Formula	Case	Theory	net Bader charge of the adsorbate [e]	ΔΦ (after minus before adsorption) [eV]	Highest unscaled harmonic adsorbate frequency ω_max [cm^-1]
SiH2Cl on Si-terminated tetragonal WSi2(112) with 4.0 N(CH3)2 nm⁻² preadsorbed	in-plane cell area 1.24 nm²	rev-vdW-DF2	-0.18	0.39	2201